First-principles data

At the r²SCAN + transition-state theory with r²SCAN vibrations level, CaSi (Cmcm) (0.2 at.% excess Si) (remark: this method missed its lab check on diffusion in compounds; a lower path may exist; uses lower magnetic states in which it wasn't relaxed) shows an activation energy for net-transport (not tracer) diffusion of Ca along the a axis at 300 °C of 1.00 eV, a log₁₀(Da / cm² s⁻¹) for net Ca transport at 100 °C (non-tracer) of -19.3, a log₁₀(Da / cm² s⁻¹) for net Ca transport at 300 °C (non-tracer) of -14.5, a log₁₀(Da / cm² s⁻¹) for net Ca transport at 400 °C (non-tracer) of -13.2, a pre-exponential factor of the net-transport (not tracer) diffusion coefficient of Ca along a of 2e-06 cm²/s and an activation volume for net-transport (non-tracer) diffusion of Ca along the a axis of 1.07 atomic volumes.